Calculations on Ti2PbC [P63/mmc] with PBEsol + Boltzmann transport (remark: the same calculation in r2SCAN missed its lab check) yield a phonon-limited electrical resistivity along a at 295 K of 13.5 μΩ cm, a phonon-limited electrical resistivity along c at 295 K of 46.5 μΩ cm and a direction-averaged phonon-limited resistivity at 295 K of 17.7 μΩ cm. Calculations on thermal ALD of Mo on Mo(110) from MoCp(CO)2(NO), then O2, then CH3OH (doses: 10 Pa for 2 s then 100 Pa for 10 s then 100 Pa for 10 s, with 5 s purges) with a mean-field microkinetic model on r²SCAN+rVV10//rev-vdW-DF2 (worse than guessing on published processes) (remark: this model missed its lab check; the model has no sink for the precursor's carbon, so any that stays limits growth; saturation is unsure, as dense layers rebuild the surface; no growth of Mo, with solid MoO2 favoured; that may be false, as this functional puts deposition too far uphill; not yet steady) yield a net Mo atom uptake per ALD cycle at 300 °C of 0.12 atoms/nm². Calculations on a Ga atom (bonded to 5 O; 2.47 Å from the defect) at interstitial H (charge -1; as a hydroxyl; nearest metals Zn at 2.4 Å, Ga at 2.5 Å, Zn at 3.0 Å, In at 3.2 Å and Ga at 3.3 Å) in amorphous InGaZnO_x (In/Ga/Zn molar ratio 4/2/3) with r2SCAN (remark: such values missed their lab check; a learned potential made the glass; it may ionize in a larger cell; metals trap two of the electrons, and in HSE06 such forms are almost never as stable as charge +1; includes a lasting rearrangement of the glass) yield a nuclear quadrupole coupling constant C_Q of ⁷¹Ga of 8.3 MHz and an electric-field-gradient (EFG) asymmetry η of 0.32. With r²SCAN-D4//ωB97X-D3(BJ), we obtain for gaseous ICl (name: iodine monochloride) (remark: not checked against measurements) a vertical ionization energy of 9.85 eV, an AIE of 9.85 eV, an EA_vert of 1.42 eV, an adiabatic electron affinity (AEA) of 2.67 eV and a VDE (anion) of 3.54 eV.